With r²SCAN+rVV10, we obtain for Al$_3$AsO$_6$ (P-3) a net magnetization of 0.00 μB per atom.